With r2SCAN with HSE06's shift, we obtain for amorphous silicon aluminum oxynitride (Al/(Si+Al) = 0.16, N/(N+O) = 0.59) (remark: a learned potential made the glass) a calculated Tauc gap energy E_T of 5.15 eV and a n (λ = 633 nm) of 1.849. With r2SCAN+rVV10, we obtain for a-Si0.7B0.25Zr0.05O1.88 (remark: a learned potential made the glass) a ρ of 2.271 g cm⁻³, a Young's modulus of 51.4 GPa, a ⟨CN_cation⟩ of 3.80, an average distance between bonded atoms of 1.594 Å and a ΔE_f of -2.90 eV/atom. Calculations on a-Zn0.53Ge0.3W0.17O1.64 with r2SCAN (remark: a learned potential made the glass) yield a static dielectric constant of 11.1. Calculations on a-Ta0.55La0.18Nb0.16Hf0.11O2.26 with r2SCAN with HSE06's shift (remark: a learned potential made the glass) yield a calculated Tauc gap energy E_T of 4.58 eV and a n (λ = 633 nm) of 2.100. With r2SCAN+rVV10, we obtain for a-Si0.4Se0.32S0.28 (remark: a learned potential made the glass) a ρ of 2.567 g cm⁻³, a Young's modulus of 16.9 GPa, a mean coordination number ⟨r⟩ of 2.80, an average distance between bonded atoms of 2.239 Å and a ΔE_f of -0.428 eV/atom. With r2SCAN+rVV10, we obtain for amorphous silicon-nitrogen-hydrogen (49 at.% Si, 18 at.% N and 33 at.% H, 2.027 g/cm3) (remark: a learned potential made the glass) a Young's modulus of 72.5 GPa, an average distance between bonded atoms of 2.083 Å, a ΔE_f of -0.205 eV/atom and a calculated pressure of -0.21 GPa. Calculations on amorphous Si50Ta50 oxide with r2SCAN (remark: a learned potential made the glass) yield a static dielectric constant of 8.85. With r2SCAN, we obtain for amorphous Si22Ge15Te50Se13 (remark: a learned potential made the glass) a static dielectric constant of 13.5. With r2SCAN+rVV10, we obtain for a-Ge0.5S0.31P0.11Si0.08 (remark: a learned potential made the glass) a ρ of 3.758 g cm⁻³, a Young's modulus of 51.1 GPa, a mean coordination number ⟨r⟩ of 3.27, an average distance between bonded atoms of 2.369 Å and a ΔE_f of -0.108 eV/atom. Calculations on amorphous silicon boron zirconium oxynitride (B/(Si+B+Zr) = 0.32, Zr/(Si+B+Zr) = 0.06, N/(N+O) = 0.57) with r2SCAN (remark: a learned potential made the glass) yield a static dielectric constant of 6.89. Calculations on a-S0.5Te0.41Ge0.09 with r2SCAN with HSE06's shift (remark: a learned potential made the glass) yield a n (λ = 1550 nm) of 3.331. Calculations on a-Ta0.55Nb0.45O2.5 with r2SCAN+rVV10 (remark: a learned potential made the glass) yield a ρ of 5.713 g cm⁻³, a Young's modulus of 71.9 GPa, a ⟨CN_cation⟩ of 5.55, an average distance between bonded atoms of 1.954 Å and a ΔE_f of -2.93 eV/atom. With r2SCAN with HSE06's shift, we obtain for amorphous silicon zirconium oxynitride (Zr/(Si+Zr) = 0.11, N/(N+O) = 0.4) (remark: a learned potential made the glass) a calculated Tauc gap energy E_T of 3.83 eV and a n (λ = 633 nm) of 1.792. With r2SCAN, we obtain for a-Al0.405Si0.335Mg0.26O1.54 (remark: a learned potential made the glass) a formation energy E_f of -2.997 eV/atom. Calculations on a-Si0.61B0.39O1.8 with r2SCAN (remark: a learned potential made the glass) yield a static dielectric constant of 3.75. With r2SCAN+rVV10, we obtain for amorphous Ta60Nb40 oxide (remark: a learned potential made the glass) a ρ of 6.151 g cm⁻³, a Young's modulus of 77.5 GPa, a ⟨CN_cation⟩ of 5.59, an average distance between bonded atoms of 1.956 Å and a ΔE_f of -2.95 eV/atom. With r2SCAN, we obtain for a-Si0.5La0.4Ti0.1O1.8 (remark: a learned potential made the glass) a static dielectric constant of 13.4. With r2SCAN with HSE06's shift, we obtain for amorphous silicon boron aluminum oxynitride (B/(Si+B+Al) = 0.12, Al/(Si+B+Al) = 0.06, N/(N+O) = 0.25) (remark: a learned potential made the glass) a calculated Tauc gap energy E_T of 5.70 eV and a n (λ = 633 nm) of 1.618. Calculations on Fe-P-Ta metallic glass (20 at.% P and 10 at.% Ta, balance Fe) with r2SCAN (remark: a learned potential made the glass) yield a ρ of 8.485 g cm⁻³, a mean coordination number ⟨r⟩ of 12.2, an average distance between bonded atoms of 2.604 Å and a ΔE_f of -0.139 eV/atom. With r2SCAN, we obtain for amorphous B48N44H8 at 2.924 g/cm³ (remark: a learned potential made the glass) a static dielectric constant of 8.44. With r2SCAN with HSE06's shift, we obtain for a-Te0.69Ge0.18Se0.13 (remark: a learned potential made the glass) a n (λ = 1550 nm) of 4.081. With HSE06, we obtain for amorphous Al56Si26Ta18 oxide (remark: a learned potential made the glass) a calculated band gap including tail states of 4.95 eV. Calculations on amorphous Si20P10Te50S20 with r2SCAN with HSE06's shift (remark: a learned potential made the glass) yield a n (λ = 1550 nm) of 3.176. Calculations on a-Zr0.54Ti0.46O2 with r2SCAN+rVV10 (remark: a learned potential made the glass) yield a ρ of 4.814 g cm⁻³, a Young's modulus of 132 GPa, a ⟨CN_cation⟩ of 6.21, an average distance between bonded atoms of 2.056 Å and a ΔE_f of -3.49 eV/atom.